According to PET-MAD-S 1.6+D3(BJ) (machine-learned potential), Si₂CGe in #122 (+1% isotropic strain within the (001) plane) has an average volume per atom of 15 Å³/atom.
At the rSCAN level, InC in #225 shows a mean density of states in a window of roughly ±0.2 eV centred on EF of 0.506 states/eV per atom and an average vF of 8.008 10⁵ m/s.